DFT results

PET-MAD, on structures that it relaxed and DFT didn't run on orthorhombic Pd13Tl2(001) slab in Fmmm, #69 (remark: on (001), next to Pd) finished: dissociative adsorption barrier of gas-phase H2O (MLIP, on MLIP-relaxed structures) = 0.39 eV, MLIP activation barrier E_a for dissociation of adsorbed H2O at MLIP-optimized geometries = 0.85 eV, transition-state energy E_TS for dissociative adsorption of H2O (ML force field for both relaxation and energies) = 0.39 eV, machine-learned force field (MLFF) energy of side-by-side H2O dissociation products at MLFF-optimized geometries = -0.27 eV
PET-MAD, on structures that it relaxed and DFT didn't run on Ni12Ge4BTe7 in R3m, (0001) surface (remark: on the first side of (0001), with the saddle 0.51 eV below the gas) finished: dissociative adsorption barrier of gas-phase H2O (MLIP, on MLIP-relaxed structures) = 0.00 eV
PET-MAD, on structures that it relaxed and DFT didn't run on rhombohedral Sm18Si4As17(0001) slab in R-3m, #166 (remark: on (0001), nearest to Si) finished: dissociative adsorption barrier of gas-phase H2O (MLIP, on MLIP-relaxed structures) = 0.36 eV, MLIP activation barrier E_a for dissociation of adsorbed H2O at MLIP-optimized geometries = 0.60 eV, transition-state energy E_TS for dissociative adsorption of H2O (ML force field for both relaxation and energies) = 0.36 eV